Simulation summary

Compound & Space group & Theory & Result \\
\hline
ZnTiWO6 & P-31c & DFT-r2SCAN & conduction-band density-of-states effective mass 3.6 mₑ; conduction-band effective DOS at 300 K 1.7e+20 per cm³; energy of the next conduction band above the lowest one 0.00 eV; effective mass of a hole (m*h) 1.6 mₑ; mdh* 8.6 mₑ; effective DOS Nv (T = 300 K) 6.3e+20 per cm³ \\
CeCo4B4-type erbium rhodium boride & - & DFT-r2SCAN & average volume of erbium atoms by Bader partitioning 13.7 Å^3; average volume of rhodium atoms by Bader partitioning 14.7 Å^3; average volume of boron atoms by Bader partitioning 7.7 Å^3 \\
trigonal Cs2MgMnH6 & No. 164 & DFT-r2SCAN & mh* along c 42 mₑ \\
Ba3ScHf2O9 & P-3m1 & DFT-r2SCAN & shear modulus G 89.4 GPa; elastic modulus 224 GPa; Poisson ratio 0.25; crystal density 7.25 g/cc; bulk modulus of elasticity 152 GPa; universal anisotropy index A^U 0.08 \\